Calculated properties

We ran r2SCAN+rVV10 on TiMo2Se4S2 (P3m1, trigonal) and found that its electric field gradient Vzz at Ti is -5.30 ×10²¹ V/m², its (Vxx − Vyy)/Vzz at the Ti site is 0.00, its magnitude of the Ti quadrupole coupling constant is 31.7 MHz and its Ti NQR frequency ν_NQR (highest line) is 6.79 MHz.
We ran r2SCAN+rVV10 on CuMg2GeSe4 (I-42m, tetragonal) and found that its electric field gradient Vzz at Cu is 1.93 ×10²¹ V/m², its (Vxx − Vyy)/Vzz at the Cu site is 0.00, its magnitude of the Cu quadrupole coupling constant is 10.2 MHz, its Cu NQR frequency ν_NQR (highest line) is 5.12 MHz, its electric field gradient Vzz at Mg is -0.12 ×10²¹ V/m² and its (Vxx − Vyy)/Vzz at the Mg site is 0.00.
When Hf2ON2 (Cc, monoclinic) is calculated with DFT-r2SCAN, the electric field gradient Vzz at O is -2.10 ×10²¹ V/m², the (Vxx − Vyy)/Vzz at the O site is 0.53, the magnitude of the O quadrupole coupling constant is 1.30 MHz and the O NQR frequency ν_NQR (highest line) is 0.372 MHz.
We ran r2SCAN+U on V2P2O7 (C2/m) and found that its electric field gradient Vzz at V is 1.77 ×10²¹ V/m², its (Vxx − Vyy)/Vzz at the V site is 0.03, its magnitude of the V quadrupole coupling constant is 2.22 MHz, its V NQR frequency ν_NQR (highest line) is 0.476 MHz, its electric field gradient Vzz at P is 6.55 ×10²¹ V/m² and its (Vxx − Vyy)/Vzz at the P site is 0.02.